Calculated properties

monoclinic In$_{2}$GaAs$_{3}$ (P2$_{1}$), neutral As$_{\mathrm{i}}$ center, 24-atom cell; DFT (PBEsol) (remark: doubtful); total spin magnetic moment of the cell 0.222 Bohr magnetons; highest spin magnetic moment among all atomic sites 0.034 Bohr magnetons